Calculated properties

crystal; space group; system; method; remark; result
monoclinic ZrO2; P21/c; Tc on Zr's site, charge +1, spin 1, about C1 symmetry, nucleus: O with 1 Tc at 2.00 Å and 2 Zr at 2.10 to 2.11 Å, 2.0 Å from the atom with the most spin; r2SCAN on HSE06 geometries; in a test radical the isotropic part was over 25% off the all-electron value; "isotropic ¹⁷O hyperfine coupling a -4.28 MHz; axial ¹⁷O hyperfine coupling b (A∥ = a + 2b) -2.64 MHz"
HfO2; Pca21; pair made of a lanthanum-on-hafnium substitution and a zirconium-on-hafnium substitution (La_Hf–Zr_Hf), charge 0, spin 1/2, about C1 symmetry, nucleus: O with 3 Hf at 2.11 to 2.24 Å and 1 La at 2.43 Å, 4.66 Å from the atom with the most spin; r2SCAN on HSE06 geometries; "a lower, rearranged state exists; the electron may be partly the host's own; in a test radical the isotropic part was over 25% off the all-electron value"; "isotropic ¹⁷O hyperfine coupling a -5.14 MHz; axial ¹⁷O hyperfine coupling b (A∥ = a + 2b) -4.51 MHz"
alpha-Al2O3; -; pair made of a carbon-on-aluminum substitution and a lanthanum-on-aluminum substitution (C_Al–La_Al), charge 0, spin 1/2, about C1 symmetry, nucleus: O with 1 C at 1.42 Å and 3 Al at 1.90 to 2.11 Å, 1.42 Å from the atom with the most spin; PBEsol on HSE06 geometries; -; "isotropic ¹⁷O hyperfine coupling a -35.1 MHz; axial ¹⁷O hyperfine coupling b (A∥ = a + 2b) -10.1 MHz; quadrupole coupling eQVzz/h of ¹⁷O -7.16 MHz; net spin on the atom (in its Voronoi cell) 0.056 electrons"